Computed values

rev-vdW-DF2 gives the elementary step SiCl2* → SiCl* + Cl* on CoSi(100) (Co/Si termination, O precoverage 10.2 nm⁻²) (periodic surface cell of 1.17 square nanometres) (remark: the layer has a lower arrangement that the search missed; the saddle has no imaginary mode on a rigid slab; the surface itself rearranges; the layer rearranges into a lower form than its reference; may include a further rebuilding of the surface) a TS Cl···Si distance (bond cleavage) of 2.61 angstrom and a net adsorbate charge at the transition state from Bader analysis of -0.14 e.